{"compound": "VWCr2", "space_group": "P4/mmm", "method": "r2SCAN meta-GGA", "worst-axis resistivity scaling figure of merit ρ0 × λ [×10⁻¹⁶ Ω m²]": 9.40, "current spin polarization [%]": -29}
{"compound": "Sc2PdGa", "space_group": "Pmma", "method": "r2SCAN meta-GGA", "worst-axis resistivity scaling figure of merit ρ0 × λ [×10⁻¹⁶ Ω m²]": 41.0}
{"compound": "AgInSn", "space_group": "Ima2", "method": "r2SCAN meta-GGA", "worst-axis resistivity scaling figure of merit ρ0 × λ [×10⁻¹⁶ Ω m²]": 11.8}
{"compound": "CaMg4Si2", "space_group": "P4_2/mnm", "method": "r2SCAN meta-GGA", "worst-axis resistivity scaling figure of merit ρ0 × λ [×10⁻¹⁶ Ω m²]": 32.2}